{"compound": "ZrCp(NMe₂)₃ on the bare (0001) face of Ru", "system": "molecularly adsorbed at 0.99 per nm²", "method": "r²SCAN+rVV10", "remark": "partly dissociated, with a bond stretched by over 18%", "deformation energy of the adsorbate [eV]": 4.36, "interaction energy of the deformed adsorbate and surface [eV]": -8.79}